Computed values

Task: estimate the r²SCAN+rVV10 result for the reaction C3H8(g) → CH(CH3)2* + H* (dissociative adsorption; CH(CH3)2 goes to the Si atom and H to the C atom) at an atom of a step's edge and the lower terrace's nearest (bare C and bare Si) on bilayer-stepped 4H-SiC(0001), otherwise H-saturated (in-plane supercell area 2.62 nm²).
Answer: C–Si distance for the bond formed in the reaction, in the product 1.98 Å and H–C distance for the bond formed in the reaction, in the product 1.09 Å